Computed values

C11b MoSi<sub>2</sub> (112)[1-10] symmetric tilt grain boundary containing interstitial F, A = 0.82 nm² per solute by r2SCAN (remark: not checked against measurements; on the faces it's nearly two separate defects) => Rice-Wang strengthening energy per solute atom (positive = strengthening, negative = embrittling), solute left at its as-cleaved site -2.91 eV, change in work of separation per unit area (solute left in its as-cleaved position) -0.57 J/m², interstitial free-surface segregation energy relative to bulk MoSi<sub>2</sub>, solute left where the cleavage places it (negative when bound) -5.99 eV
α-cristobalite SiO<sub>2</sub>(101) surface with 4.9 single silanol groups/nm², reaction Mg-O-H* + Ti(OMe)4 → Mg-O-Ti(OMe)3* + MeOH (next cycle's ligand exchange; following O-H* + MgCp2 → O-Mg(C5H5)* + CpH and then O-Mg(C5H5)* + H2O → O-Mg(OH)* + CpH; the grafted Mg is bonded to two O and one OH of the surface), A<sub>cell</sub> = 1.63 nm² by HSE06-D3(BJ)//r2SCAN+rVV10 (remark: not checked against measurements; the starting surface has a lower form) => reactant adsorption energy (negative if bound) -2.06 eV, overall reaction energy ΔE (isolated reactants → isolated products) -0.92 eV, energy change on going from infinitely separated reactants to surface-bound products, before any desorb -1.70 eV, desorption energy E<sub>des</sub> of the gaseous product 0.78 eV
hydroxylated (0001) slab of wurtzite ZnO (bridging OH: 5.6 nm⁻²), surface Zn atom (bonded to 3 O, and to F of the adsorbate; 1.2 Å below the adsorbate-free surface's top heavy atom) beside reacted NF3 (split into NO (with O from the slab, on O) and 3 × F (on Zn)), surface coverage 0.92 nm⁻² by r2SCAN ΔSCF on r2SCAN+rVV10 geometries (remark: its lab check passed, but had no case like this; the slab has an unscreened polarization field; the slab's own field lowers the top's lines by roughly 0.2 eV against the substrate's; its calibration, in a metal, may not carry over; other products may be lower) => Zn 2p3/2 core-level binding energy (CLBE, from the surface's pre-adsorption vacuum level, aligned to one measured peak) 1024.27 eV
aluminum nitride, boron incorporated on the aluminum sublattice next to magnesium incorporated on the aluminum sublattice, charge +1, spin 1, about Cs symmetry, nucleus: Al with 4 N at 1.86 to 1.90 Å, 1.9 Å from the atom with the most spin, mean of 2 alike by r2SCAN on HSE06 geometries => e²qQ/h of ²⁷Al 3.67 MHz, net spin within the atom's Voronoi cell 0.001 electrons
sapphire (alumina), carbon incorporated on the oxygen sublattice, net spin moment: 1 μB for charge +1, 2 μB for charge 0 by r2SCAN + one-dimensional multiphonon theory with HSE06 coupling (remark: one charge is never the lowest (negative U); a lower electronic state was found; one vibration describes it poorly; from an extrapolated curve; such values missed their lab check badly, and real capture can be far faster) => electron capture cross section by direct multiphonon emission at 300 K for the defect in charge state +1 1.9e-14 cm²
ferroelectric orthorhombic hafnium oxide, tantalum incorporated on the hafnium sublattice next to hydrogen at an interstitial site, charge -2, C1 symmetry, local vibrational mode: the 3rd highest of 3 by HSE06 at r2SCAN's lattice => harmonic wavenumber ν̃ 880 1/cm
reaction AlH(CH<sub>3</sub>)<sub>2</sub>Cl* + Cu* → AlH(CH<sub>3</sub>)Cl* + Cu(CH<sub>3</sub>)* on Al/Cu-terminated η2-CuAl(001) (axes b < c < a) by harmonic transition-state theory on RPBE//rev-vdW-DF2 (remark: the saddle is only one stage's, and another may be higher; DFT didn't follow the whole path) => log10 of the forward reaction rate per site in s⁻¹ at unit coverages and 200 °C 3.4, log10 of the forward reaction rate per site in s⁻¹ at unit coverages and 300 °C 4.9, log10 of the forward reaction rate per site in s⁻¹ at unit coverages and 400 °C 6.0, log10 of the reverse rate coefficient in s⁻¹ per surface site at 300 °C, for unit coverages of the reacting species 2.9
clean InAs(110), reaction Sb2(g) → Sb2* (adsorption of a growth species), 1.57 nm² cell by ωB97M-V//r2SCAN+rVV10 (remark: not checked against measurements; its electronic state is in doubt) => E<sub>ads</sub> (negative for exothermic adsorption) -1.53 eV
hydroxylated monoclinic ZrO2(-111), with 4.5 bridging OH per nm², Sn atom (bonded to 4 N, and to O of the surface) of intact adsorbed Sn(NMe2)4, coverage 0.75 per nm² by r2SCAN ΔSCF on r2SCAN+rVV10 geometries (remark: not checked against measurements; a bond of the surface opens) => Sn 3d5/2 BE shift referenced to Sn bonded to 4 N in the free tetrakis(dimethylamino)tin molecule -0.48 eV, initial-state part of the Sn 3d5/2 shift (relative to Sn bonded to 4 N in gaseous Sn(NMe2)4) 0.54 eV, final-state (screening) part of the Sn 3d5/2 shift (relative to Sn bonded to 4 N in gaseous Sn(NMe2)4) -1.02 eV
amorphous In-Ga-Zn oxide (In:Ga:Zn = 2:3:1), Ga atom (with a share of the trapped electrons; neighbours O at 1.87, 1.88 and 1.95 Å; nearest metal In at 2.68 Å; 1.64 Å from the defect) at an O vacancy (charge 0; the missing O was bonded to 1 In and 2 Ga; nearest metals Ga at 1.6 Å, In at 1.7 Å, Ga at 2.2 Å, Zn at 2.9 Å and In at 3.1 Å) by LAK ΔSCF on r2SCAN geometries (remark: not checked against measurements; a learned potential made the glass) => ΔE<sub>B</sub>(Ga 2p) with respect to the pristine-film Ga average -0.42 eV
β-ZrF<sub>4</sub>(100) bearing one additional ZrF<sub>4</sub> unit, reaction Zr* + 4 F* + NH3(g) → ZrF3(NH2)(g) + HF(g) at the added Zr atom (originally bonded to 6 F), 1.54 nm² slab cell by ωB97M-V//r2SCAN+rVV10 (remark: r2SCAN+rVV10 missed its lab check on which materials etch) => ΔE<sub>overall</sub> per atom removed 3.26 eV
a Ge dangling bond (backed by two Si and one Ge) near the interface of SiO2 on relaxed Si0.5Ge0.5(001), 0.5 Å into the Si0.5Ge0.5 from interface 2, total charge 0, reaction: Ge-H + HF → Ge-F + H2 by RPBE (remark: one path at one site in one model; not checked against measurements) => E<sub>rel</sub> of the initial state (ref. charge-neutral passivated site alone and free HF) 0.55 eV, transition state (TS) energy with the non-interacting neutral passivated defect and HF gas molecule as the reference 1.79 eV, ΔE<sub>rxn</sub> (separated reactants → separated products) -0.15 eV
LuAlSi [Cmcm] by PBEsol + Boltzmann transport (remark: the same calculation in r2SCAN missed its lab check) => electrical resistivity due to phonon scattering at 295 K, current along a 11.2 μΩ·cm, ρ<sub>ph</sub> along the b axis at 295 K 26.1 μΩ·cm, ρ<sub>ph</sub> along the c axis at 295 K 14.5 μΩ·cm, phonon-limited electrical resistivity at 295 K, averaged over directions 15.3 μΩ·cm
CH<sub>3</sub>O on chd-precovered Ru(10-15) (1.2 chd/nm²), 1.69 nm² cell, chd: 1,3-cyclohexadiene by r2SCAN+rVV10//rev-vdW-DF2 (remark: the same calculation in rev-vdW-DF2 missed its lab check on clean surfaces; the clean surface's cell may differ in width) => weakening of adsorption relative to the clean surface (positive if weaker) 0.13 eV
decomposition of adsorbed Ir(CH<sub>2</sub>CHCH<sub>2</sub>)<sub>3</sub> to adsorbed Ir(CH<sub>2</sub>CHCH<sub>2</sub>)<sub>2</sub> and adsorbed CH<sub>2</sub>CHCH<sub>2</sub> on Ir(211) with 7.7 preadsorbed O atoms per nm², slab cell with a surface area of 1.82 nm² by harmonic transition-state theory on rev-vdW-DF2 (remark: this method missed its lab check on clean surfaces' barriers; may be too fast, as any rise to the separated fragments isn't counted) => base-10 logarithm of the forward reaction rate constant in s⁻¹ at 200 °C 4.5, base-10 logarithm of the forward reaction rate constant in s⁻¹ at 300 °C 5.8, base-10 logarithm of the forward reaction rate constant in s⁻¹ at 400 °C 6.8, base-10 logarithm of the reaction probability per incident gas molecule at 300 °C, if not blocked by the layer 0.0
hydroxylated bixbyite Y2O3(111), with 3.1 bridging OH per nm², etch step *Y + *OH + HF(g) + HF(g) → *Y-F + HF(g) + H2O(g) (HF turning OH into H2O, with a second HF as the proton's relay), 1.94 nm² slab cell by HSE06-D3(BJ)//r2SCAN+rVV10 (remark: not checked against measurements; the product is barely a minimum) => E(adsorbed products) − E(separated reactants) -2.44 eV, desorption energy of the two gaseous products together 1.84 eV